First-principles data

Y₂IrRh (space group P4/mmm), neutral antisite yttrium on the iridium sublattice, 32-atom simulation cell, with respect to the elemental phases by PBEsol → formation energy 2.5 eV
Cu8Sb (space group I4/mmm), neutral H interstitial, 27-atom cell, Cu-rich by r²SCAN+SOC (remark: doubtful: it includes the strain energy of another functional's geometry) → formation energy 0.5 eV
Ca3Au8Sn3 (space group P-1), neutral Sn-on-Ca antisite (next to 12 Au and 4 Sn), 28-atom cell, from the pure elements by LDA (remark: doubtful: it includes the strain energy of another functional's geometry) → formation energy 2.5 eV
ordered Ga₀.₅Al₁.₅NAs (space group P3m1), neutral antisite arsenic on the gallium sublattice, 32-atom simulation cell, with respect to the elemental phases by r2SCAN → formation energy 2.5 eV
Zn2SeTe (space group R3m), neutral Te-on-Zn antisite (next to 3 Se and 1 Te), 28-atom cell, from the pure elements by r2SCAN → formation energy 3.2 eV
Ba3Ti2InO9 (space group P-3m1), neutral Ti vacancy, 30-atom cell, from the pure elements by MS0 (remark: doubtful: it includes the strain energy of another functional's geometry) → formation energy 14.1 eV
ordered BaIn₂.₅Ga₁.₅ (space group P4̄m2), neutral gallium vacancy (4-fold site), 30-atom simulation cell, with respect to the elemental phases by HSE06 (remark: doubtful: it includes the strain energy of another functional's geometry) → formation energy 0.7 eV
PtAgCu₃ (space group I4mm), neutral hydrogen in an interstitial position, 25-atom simulation cell, with respect to the elemental phases by HSE06 (remark: doubtful: it includes the strain energy of another functional's geometry) → formation energy 0.2 eV
MgY₂Pd₃Al₄ (space group P4̄m2), neutral aluminum vacancy (site 1 of 3), 30-atom simulation cell, with respect to the elemental phases by PBEsol → formation energy 1.9 eV
W₉NiSi₆ (space group C2), neutral antisite silicon on the tungsten sublattice (15-fold site), 32-atom simulation cell, with respect to the elemental phases by r2SCAN → formation energy 1.4 eV
Sr2CaNbO6 (space group P21/c), neutral O vacancy (site 1 of 3), 40-atom cell, from the pure elements by r²SCAN+rVV10 → formation energy -0.6 eV
ScRuRh₂B (space group P4/mmm), neutral ruthenium vacancy, 30-atom simulation cell, with respect to the elemental phases by PBEsol → formation energy 0.8 eV